According to LAK on r2SCAN geometries, an O atom (bonded to 2 In and 1 Ga; 3.86 Å from the defect) at an O vacancy holding one H (charge -1; as H on metal; the missing O was bonded to 2 In and 1 Ga; nearest metals In at 1.9 Å, Ga at 1.9 Å, In at 2.1 Å, Zn at 3.9 Å and Zn at 3.9 Å) in a-InGaZnO₄ at a low density of 5.53 g/cm³ (remark: such values missed their lab check; a learned potential made the glass; metals trap two of the electrons, and in HSE06 such forms are almost never as stable as charge +1) has a quadrupole coupling C_Q of ¹⁷O of 4.77 MHz.